First-principles data

With r²SCAN, we obtain for the Ca–Cu complex (Ca(Al)–Cuᵢ) in alpha-Al₂O₃ in R3̄c (charge 0, atom: Al with 6 O at 1.80 to 2.14 Å and 1 Cu at 2.17 Å, 2.2 Å from the defect) an Al Bader charge q (ground state) of 2.48 e and a change in Al Bader charge relative to the perfect crystal of -0.04 e.